{"compound": "LaAcBe2O5", "space_group": "Cc", "method": "DFT (r2SCAN)", "bulk modulus [GPa]": 145}